Computed values

* AlVWO6 (space group P-31c): r2SCAN+U largest local spin moment inside an integration sphere 1.59 μB, splitting between spin-up and spin-down bands averaged over the top 1 eV of filled states 0.007 eV, mean spin-splitting energy over the first 1 eV of the unoccupied bands 0.024 eV, stabilization energy of the best altermagnetic state over the best competing magnetic state 0.1 meV per magnetic atom
* Sc8PtSn2 (space group C2/m): r2SCAN largest local spin moment inside an integration sphere 0.26 μB
* Y2CoNi3Si4 (space group P-4m2): r2SCAN largest local spin moment inside an integration sphere 1.08 μB
* Bi6RuO12 (space group P-1): r2SCAN largest local spin moment inside an integration sphere 1.06 μB
* VNiPt3 (space group C2/c): r2SCAN largest local spin moment inside an integration sphere 1.11 μB
* CaMnMo2O8 (space group I-4m2): r2SCAN+U largest local spin moment inside an integration sphere 4.36 μB
* AgMnS2 (space group C2/m): r2SCAN largest local spin moment inside an integration sphere 3.64 μB
* Na6CoBr8 (space group R-3m): r2SCAN+U+rVV10 largest local spin moment inside an integration sphere 2.70 μB
* CePuH2I4 (space group P-6m2): r2SCAN+rVV10 largest local spin moment inside an integration sphere 4.45 μB
* Ba2ScWO6 (space group C2/m): r2SCAN+U largest local spin moment inside an integration sphere 0.42 μB
* Ra2LuMoO6 (space group Immm): r2SCAN+U largest local spin moment inside an integration sphere 0.55 μB
* Mn2RhIr9 (space group P4/mmm): r2SCAN largest local spin moment inside an integration sphere 3.39 μB
* MgTi2MnIr2Ga2 (space group P-4m2): r2SCAN largest local spin moment inside an integration sphere 3.81 μB
* Sc2Ti2GeSi (space group P4mm): r2SCAN largest local spin moment inside an integration sphere 0.67 μB
* Ce2O2Se (space group P-3m1): r2SCAN largest local spin moment inside an integration sphere 0.90 μB
* V3Rh2Pt (space group P4/mmm): r2SCAN largest local spin moment inside an integration sphere 0.80 μB